DFT results

Task: estimate the r²SCAN+rVV10 result for RaMnS2 (Cmcm).
Answer: magnitude of m_s(Mn) with SOC 3.99 Bohr magnetons

Task: estimate the r2SCAN meta-GGA result for orthorhombic calcium cobalt tantalum nitride CaCoTa2N4 (Cmcm, No. 63).
Answer: magnitude of m_s(Co) with SOC 1.53 Bohr magnetons

Task: estimate the r²SCAN+rVV10 result for orthorhombic rubidium manganese plutonium sulfide RbMnPuS3 (Cmcm, No. 63).
Answer: magnitude of m_s(Mn) with SOC 4.02 Bohr magnetons, magnitude of m_s(Pu) with SOC 4.43 Bohr magnetons and total spin moment M_spin with spin–orbit coupling (SOC) 0.14 μB per formula unit

Q: What does r²SCAN+U give for trigonal actinium nickel aluminum oxide Ac3Ni2AlO9 (P-3m1, No. 164)?
A: The magnitude of m_s(Ni) with SOC is 1.22 Bohr magnetons and the total spin moment M_spin with spin–orbit coupling (SOC) is 2.00 μB per formula unit.

Task: estimate the r2SCAN meta-GGA result for UOs4P12 (Im-3).
Answer: magnitude of m_s(U) with SOC 1.95 Bohr magnetons and total spin moment M_spin with spin–orbit coupling (SOC) 1.93 μB per formula unit

Q: What does r2SCAN meta-GGA give for cubic Ti-Ta-Mo-Co compound TiTaMoCo (F-43m, No. 216)?
A: The magnitude of m_s(Co) with SOC is 1.13 Bohr magnetons.

Task: estimate the r2SCAN meta-GGA result for orthorhombic Ni-Pt-Sn compound NiPt3Sn (Pnma, No. 62).
Answer: magnitude of m_s(Ni) with SOC 0.92 Bohr magnetons, magnitude of m_s(Pt) with SOC 0.10 Bohr magnetons and total spin moment M_spin with spin–orbit coupling (SOC) 1.14 μB per formula unit

Task: estimate the r2SCAN meta-GGA result for Ta3VW (C2/m).
Answer: magnitude of m_s(V) with SOC 1.38 Bohr magnetons

Task: estimate the r²SCAN+U result for Li4CrTaO6 (C2).
Answer: magnitude of m_s(Cr) with SOC 2.42 Bohr magnetons

Task: estimate the r²SCAN+U result for monoclinic bismuth cobalt titanium oxide Bi2CoTiO6 (P2_1/c, No. 14).
Answer: magnitude of m_s(Co) with SOC 2.61 Bohr magnetons

Q: What does r²SCAN+rVV10 give for monoclinic lithium americium bromide LiAm2Br6 (C2/m, No. 12)?
A: The magnitude of m_s(Am) with SOC is 6.00 Bohr magnetons and the total spin moment M_spin with spin–orbit coupling (SOC) is 12.70 μB per formula unit.

Q: What does r²SCAN+rVV10 give for monoclinic bismuth vanadium selenide Bi2VSe4 (C2/m, No. 12)?
A: The magnitude of m_s(V) with SOC is 2.45 Bohr magnetons and the total spin moment M_spin with spin–orbit coupling (SOC) is 2.92 μB per formula unit.

Q: What does r²SCAN+U give for hexagonal plutonium trichloride (P6_3/m, No. 176)?
A: The magnitude of m_s(Pu) with SOC is 4.64 Bohr magnetons and the total spin moment M_spin with spin–orbit coupling (SOC) is 4.85 μB per formula unit.

Task: estimate the r²SCAN+U result for RbLi2CeI6 (R3).
Answer: magnitude of m_s(Ce) with SOC 1.02 Bohr magnetons and total spin moment M_spin with spin–orbit coupling (SOC) 0.99 μB per formula unit

Q: What does r²SCAN+rVV10 give for rhombohedral rubidium rhenium chloride RbReCl6 (R-3, No. 148)?
A: The magnitude of m_s(Re) with SOC is 1.20 Bohr magnetons and the total spin moment M_spin with spin–orbit coupling (SOC) is 1.94 μB per formula unit.

Q: What does r²SCAN+U+rVV10 give for MnIn2SnBr6 (P21/c)?
A: The magnitude of m_s(Mn) with SOC is 4.54 Bohr magnetons.